First-principles data

Compound & Space group & Case & Method & Remark & Result \\
\hline
3C-SiC & F-43m & Pt on Si's site, 3C polytype, charge 0, spin 1, about Cs symmetry, nucleus: C with 4 Si at 1.88 to 1.89 Å, 4.78 Å from the atom with the most spin, mean of 4 alike & HSE06 & the ground state is unsure & isotropic ¹³C hyperfine coupling constant 10.0 MHz; b(¹³C) (where A∥ = a + 2b) 1.47 MHz; Voronoi atomic spin population ρ 0.028 electrons; atomic s spin population ρ$_s$ (PAW sphere) 0.003 electrons; p-projected spin magnetization within the atom's PAW sphere 0.015 electrons \\
SiO$_2$ (amorphous, surface OH: 4.1 nm⁻²) & - & band of the bend of CH bonded to two C and Ru (mixed with the C-C stretch of CH bonded to two C and Ru; the 2nd highest in wavenumber of 4 such; 2 modes per cell) at the reacting site before the step O-H* + O-Ru(C5H5)* → (O)2Ru* + CpH (earlier: RuCp2 binds at O-H and loses Cp as CpH), cell area 1.5 nm² & GGA-PBEsol & not checked against measurements; one small patch, and a learned potential made the glass & per-cell infrared absorption intensity for light polarized normal to the surface 1.3 km/mol \\